Computed values

| Compound | Case | Functional | Remark | Quadrupolar coupling C_Q(²H) [MHz] | EFG tensor asymmetry |
|---|---|---|---|---|---|
| InGaZnO4 in a low-density amorphous state at 5.24 g/cm³ | H atom (of a hydroxyl; nearest O at 0.984 and 1.83 Å; its O has In at 2.14 Å (which has 5 O), In at 2.16 Å (5 O), Zn at 2.26 Å (5 O)) at interstitial H (charge +1; as a hydroxyl; nearest metals In at 2.6 Å, Zn at 2.6 Å, Ga at 2.7 Å, In at 2.8 Å and Zn at 2.8 Å) | LAK on r²SCAN geometries | such values missed their lab check, which had only other elements; a learned potential made the glass | 0.239 | 0.03 |